formula & symmetry & case & theory & remark & out-of-plane strain ε⊥ for the (101̄0) orientation [%] \\
\hline
WMoB4 & R-3m & +1.5% biaxial strain in the (10-10) plane & PBEsol & - & -0.767 \\
Cs₄HfZrI₁₂ & #166 & biaxially strained by -2% in the (101̄0) plane & PBEsol & - & 1.534 \\
Ti₃Nb₂N₅ & #166 & biaxially strained by -1.6% in the (101̄0) plane & PBEsol & - & 1.432 \\
Ti2C & R-3m & -0.5% biaxial strain in the (10-10) plane & PBEsol & - & 0.283 \\
In2Ga3PSb4 & R3m & -2% biaxial strain in the (10-10) plane & PBE & - & 1.521 \\
SrHfCu₁₀ & #191 & biaxially strained by -0.75% in the (101̄0) plane & PBEsol & doubtful & 0.770 \\
GST124 & #166 & biaxially strained by +1% in the (101̄0) plane & PBEsol & - & -1.194 \\
Ta₄CrC₅ & #166 & biaxially strained by -1.5% in the (101̄0) plane & PBEsol & - & 1.009 \\
Cu2InAlO4 & P-3m1 & +3% biaxial strain in the (10-10) plane & PBEsol & doubtful & -2.769 \\
AgCu2Au & P3m1 & -1.2% biaxial strain in the (10-10) plane & PBEsol & doubtful & 1.517 \\
PbSn & #166 & biaxially strained by +3% in the (101̄0) plane & PBE & - & -3.856 \\
PdAu & #166 & biaxially strained by -0.5% in the (101̄0) plane & PBEsol & - & 0.603 \\